DFT results

| Crystal | Case | Method | Remark | Initial-state Ga 1s core-level binding energy shift relative to the Ga average in the defect-free film [eV] | Initial-state contribution to the Ga 1s binding energy shift, referenced to the same atom with no defect present [eV] |
|---|---|---|---|---|---|
| gallium zinc oxide (amorphous, 2 Ga per 1 Zn) | Ga atom (bonded to 4 O; 2.24 Å from the defect) at interstitial H (charge -1; as H on metal; nearest metals Ga at 1.7 Å, Zn at 1.8 Å, Ga at 2.2 Å, Zn at 3.0 Å and Ga at 3.1 Å) | r2SCAN | not checked against measurements; a learned potential made the glass; usually not the lowest form at this charge; without the cell's charged background, about 0.2 eV higher per unit of positive charge; with the core hole its sign may differ | -0.27 | -0.09 |
| gallium zinc oxide (amorphous, 5 Ga per 1 Zn) | Ga atom (bonded to 4 O; 3.96 Å from the defect) at an O vacancy (charge 0; the missing O was bonded to 2 Ga and 1 Zn; nearest metals Ga at 1.4 Å, Ga at 1.6 Å, Zn at 2.3 Å, Ga at 2.8 Å and Ga at 3.2 Å) | r2SCAN | not checked against measurements; a learned potential made the glass; with the core hole its sign may differ | 0.42 | 0.04 |
| a-In–Ga–Zn–O with cation ratio In:Ga:Zn = 1:4:1 | Ga atom (bonded to 5 O; 3.28 Å from the defect) at interstitial H (charge -1; as H on metal; nearest metals Ga at 1.7 Å, Zn at 1.9 Å, Ga at 2.5 Å, Ga at 2.6 Å and Ga at 3.2 Å) | r2SCAN | not checked against measurements; a learned potential made the glass; usually not the lowest form at this charge; without the cell's charged background, about 0.2 eV higher per unit of positive charge; with the core hole its sign may differ | -0.12 | -0.02 |
| indium gallium oxide (amorphous, 1 In per 5 Ga) | Ga atom (bonded to 4 O; 3.55 Å from the defect) at interstitial H (charge -1; as H on metal; nearest metals In at 1.8 Å, In at 2.0 Å, Ga at 2.8 Å, Ga at 2.8 Å and In at 3.2 Å) | r2SCAN | not checked against measurements; a learned potential made the glass; usually not the lowest form at this charge; includes a lasting rearrangement of the glass; without the cell's charged background, about 0.2 eV higher per unit of positive charge; with the core hole its sign may differ | 0.04 | 0.14 |
| gallium zinc oxide (amorphous, 1 Ga per 1 Zn) | Ga atom (bonded to 4 O; 3.36 Å from the defect) at an O vacancy (charge +2; the missing O was bonded to 2 Ga and 1 Zn; nearest metals Ga at 1.7 Å, Ga at 2.0 Å, Zn at 2.3 Å, Ga at 2.6 Å and Ga at 2.7 Å) | r2SCAN | not checked against measurements; a learned potential made the glass; without the cell's charged background, about 0.2 eV higher per unit of positive charge; with the core hole its sign may differ | 0.46 | 0.49 |
| Ga2O3 in the amorphous state | Ga atom (bonded to 4 O; 2.63 Å from the defect) at an O vacancy holding one H (charge +1; as H on metal; the missing O was bonded to 3 Ga; nearest metals Ga at 1.6 Å, Ga at 2.8 Å, Ga at 3.0 Å, Ga at 3.1 Å and Ga at 3.3 Å) | r2SCAN | not checked against measurements; a learned potential made the glass; without the cell's charged background, about 0.2 eV higher per unit of positive charge; with the core hole its sign may differ | -0.27 | -0.01 |
| indium gallium oxide (amorphous, 2 In per 1 Ga) | Ga atom (bonded to 4 O and 1 H; to 5 O without the defect; 1.79 Å from the defect) at an O vacancy holding one H (charge +1; as H on metal; the missing O was bonded to 1 In and 2 Ga; nearest metals Ga at 1.8 Å, Ga at 2.0 Å, In at 2.6 Å, In at 3.3 Å and In at 3.3 Å) | r2SCAN | not checked against measurements; a learned potential made the glass; without the cell's charged background, about 0.2 eV higher per unit of positive charge; with the core hole its sign may differ | 0.23 | 0.56 |
| amorphous Ga-Zn oxide (Ga:Zn = 1:2) | Ga atom (neighbours O at 1.80, 1.84 and 1.85 Å; H at 1.68 Å; nearest metal Zn at 2.93 Å; 1.68 Å from the defect) at an O vacancy holding one H (charge +1; as H on metal; the missing O was bonded to 1 Ga and 2 Zn; nearest metals Ga at 1.8 Å, Zn at 1.9 Å, Zn at 2.6 Å, Zn at 3.4 Å and Ga at 3.4 Å) | r2SCAN | not checked against measurements; a learned potential made the glass; without the cell's charged background, about 0.2 eV higher per unit of positive charge; with the core hole its sign may differ | 0.30 | 0.77 |
| a-In–Ga–Zn–O with cation ratio In:Ga:Zn = 2:1:1 | Ga atom (bonded to 4 O; 3.77 Å from the defect) at an O vacancy with one H 3.4 Å away (charge -1; as H on metal; the missing O was bonded to 3 In and 1 Zn; the metals nearest to the vacant site are Ga at 1.6 Å, In at 1.7 Å, In at 2.4 Å, Zn at 3.0 Å and In at 3.6 Å) | r2SCAN | not checked against measurements; a learned potential made the glass; metals trap two of the electrons, and in HSE06 such forms are almost never as stable as charge +1; without the cell's charged background, about 0.2 eV higher per unit of positive charge; with the core hole its sign may differ | -0.33 | 0.02 |
| a-In–Ga–Zn–O with cation ratio In:Ga:Zn = 1:3:6 | Ga atom (bonded to 4 O; 2.92 Å from the defect) at an O vacancy holding one H (charge -1; as H on metal; the missing O was bonded to 1 Ga and 2 Zn; nearest metals Ga at 1.8 Å, Zn at 1.9 Å, Zn at 2.5 Å, Ga at 2.9 Å and Zn at 3.4 Å) | r2SCAN | not checked against measurements; a learned potential made the glass; it may ionize in a larger cell; metals trap two of the electrons, and in HSE06 such forms are almost never as stable as charge +1; without the cell's charged background, about 0.2 eV higher per unit of positive charge; with the core hole its sign may differ | -0.28 | 0.06 |
| a-In–Ga–Zn–O with cation ratio In:Ga:Zn = 1:2:1 | Ga atom (bonded to 4 O; 3.46 Å from the defect) at interstitial H (charge -1; as H on metal; nearest metals Zn at 1.6 Å, Zn at 1.8 Å, Zn at 2.9 Å, In at 3.3 Å and Ga at 3.5 Å) | r2SCAN | not checked against measurements; a learned potential made the glass; usually not the lowest form at this charge; includes a lasting rearrangement of the glass; without the cell's charged background, about 0.2 eV higher per unit of positive charge; with the core hole its sign may differ | 0.46 | -0.06 |
| indium gallium oxide (amorphous, 1 In per 1 Ga) | Ga atom (bonded to 4 O; 2.94 Å from the defect) at an O vacancy with one H 4.3 Å away (charge -1; as H on metal; the missing O was bonded to 1 In and 2 Ga; the metals nearest to the vacant site are Ga at 1.6 Å, Ga at 1.7 Å, In at 1.8 Å, Ga at 2.7 Å and Ga at 4.2 Å) | r2SCAN | not checked against measurements; a learned potential made the glass; metals trap two of the electrons, and in HSE06 such forms are almost never as stable as charge +1; without the cell's charged background, about 0.2 eV higher per unit of positive charge; with the core hole its sign may differ | -0.41 | 0.08 |